{"formula": "Pt4 Si4 Ti3", "sg": "C2/m", "case": "As on the Si site (As_Si) (next to 6 Pt and 3 Ti), 1 of 12 replaced", "xc": "DFT (PBEsol)", "electronic density of states near the Fermi level (within about 0.4 eV) [states/eV per atom]": 0.572}
{"formula": "Y4Ru3Rh", "sg": "P4/mmm", "case": "neutral Ru vacancy (site 1 of 3), 32-atom cell", "xc": "r2SCAN meta-GGA", "electronic density of states near the Fermi level (within about 0.4 eV) [states/eV per atom]": 0.667}
{"formula": "Ag5 Bi1 Te6", "sg": "C2/m", "case": "neutral Te interstitial (Te_i), supercell of 36 atoms", "xc": "r2SCAN meta-GGA", "electronic density of states near the Fermi level (within about 0.4 eV) [states/eV per atom]": 0.460}
{"formula": "Sr2Pd4PSb3", "sg": "P-4m2", "case": "Te substituting for P, 1 in 4", "xc": "DFT (PBEsol)", "electronic density of states near the Fermi level (within about 0.4 eV) [states/eV per atom]": 0.465}
{"formula": "Fe3Ni4Ga", "sg": "I4/mmm", "case": "neutral Ga vacancy, 32-atom cell", "xc": "N12", "electronic density of states near the Fermi level (within about 0.4 eV) [states/eV per atom]": 0.933, "spin polarization around the Fermi energy [%]": -59.37, "total magnetization of the cell [Bohr magnetons]": 38.84, "maximum local spin moment [Bohr magnetons]": 2.596}
{"formula": "Ti2VGe6", "sg": "C222", "case": "neutral Ge vacancy (next to 5 Ge, 4 Ti and 1 V), 36-atom cell", "xc": "DFT-LDA", "electronic density of states near the Fermi level (within about 0.4 eV) [states/eV per atom]": 0.538}
{"formula": "Hf1 Mg1 Pd2", "sg": "P63/mmc", "case": "Au on the Pd site (Au_Pd), 1 of 16 replaced", "xc": "r2SCAN meta-GGA", "electronic density of states near the Fermi level (within about 0.4 eV) [states/eV per atom]": 0.567}
{"formula": "Ba4Sr4Ca5", "sg": "I4/m", "xc": "vdW-DF2", "electronic density of states near the Fermi level (within about 0.4 eV) [states/eV per atom]": 1.662}
{"formula": "AgCu3Zn4", "sg": "P4/mmm", "xc": "r²SCAN+D3(BJ)-ATM", "electronic density of states near the Fermi level (within about 0.4 eV) [states/eV per atom]": 0.241}
{"formula": "Ge6 Ru7 Zr4", "sg": "Im-3m", "case": "Pb on the Ge site (Pb_Ge), 1 of 12 replaced", "xc": "HISS", "electronic density of states near the Fermi level (within about 0.4 eV) [states/eV per atom]": 0.116}
{"formula": "Al3 Ge2 Hf3 Pt1", "sg": "P31m", "case": "neutral Pt-on-Hf antisite defect (Pt_Hf), supercell of 27 atoms", "xc": "DFT (PBEsol)", "electronic density of states near the Fermi level (within about 0.4 eV) [states/eV per atom]": 0.499}
{"formula": "Cr1 Rh2 Sn1", "sg": "P4/mmm", "xc": "r2SCAN meta-GGA", "electronic density of states near the Fermi level (within about 0.4 eV) [states/eV per atom]": 0.570, "spin polarization around the Fermi energy [%]": 57.21, "maximum local spin moment [Bohr magnetons]": 3.516}